r2SCAN predicts that SrNiLiGa (R3m, rhombohedral) (remark: without LO-TO splitting) has a highest zone-center phonon of 411 cm-1.

PET-OMAD-S (machine-learned potential) predicts that Pt₂InZn (Pmmm, orthorhombic) (remark: without LO-TO splitting) has a highest zone-center phonon of 197 cm-1.

r2SCAN predicts that Ta5Cr (C2/m) (+2% uniaxial strain along [001]) (remark: without LO-TO splitting) has a highest zone-center phonon of 233 cm-1.

PBEsol predicts that ZrMo₂B₂ (I4/mmm, tetragonal) (remark: without LO-TO splitting) has a highest zone-center phonon of 764 cm-1.

PBEsol gives Pb4Bi2O (I4/mmm) (on the lattice of Ca4Bi2O) (remark: without LO-TO splitting) a highest zone-center phonon of 245 cm-1.

PBEsol predicts that PbTiF₆ (Fm-3m, cubic) (uniaxial strain ε = +3% along [001]) (remark: without LO-TO splitting) has a highest zone-center phonon of 611 cm-1.

BLYP gives MgScPdSn (F-43m) (remark: without LO-TO splitting) a highest zone-center phonon of 221 cm-1.

CHGNet 0.3.0 (machine-learned potential) gives CuMnAs (P4/nmm, tetragonal) (remark: not the ground state; without LO-TO splitting) a highest zone-center phonon of 187 cm-1.

vdW-DF-C09 gives NbSiP (P4/nmm, tetragonal) (remark: without LO-TO splitting) a highest zone-center phonon of 471 cm-1.

r2SCAN predicts that PdPt₃Zn₄ (P4/mmm, tetragonal) (remark: without LO-TO splitting) has a highest zone-center phonon of 216 cm-1.

PBEsol gives ordered HfAuIn₀.₂₅Ga₀.₇₅ (P-43m, cubic) (at 4 GPa) (remark: without LO-TO splitting) a highest zone-center phonon of 205 cm-1.

PBEsol predicts that Sr₂NiCuSb₂ (P-6m2, hexagonal) (+1.2% (0001) biaxial strain) (remark: without LO-TO splitting) has a highest zone-center phonon of 199 cm-1.

r2SCAN gives Si₃GeSn₂ (I-4m2, tetragonal) (+1% (001) biaxial strain) (remark: without LO-TO splitting) a highest zone-center phonon of 368 cm-1.

PBEsol predicts that CaSF (C2/m, monoclinic) (remark: doubtful: it relaxed to a cell whose proportions differ from the given one's by over 8%; without LO-TO splitting) has a highest zone-center phonon of 516 cm-1.

r2SCAN predicts that FeN4 (P-1) (-2% biaxial strain in the (001) plane) (remark: without LO-TO splitting) has a highest zone-center phonon of 1238 cm-1.

MACE-MPA-0 (machine-learned potential) gives YCuMnGe₂ (I-4m2, tetragonal) (uniaxial strain ε = +0.75% along [110]) (remark: without LO-TO splitting) a highest zone-center phonon of 222 cm-1.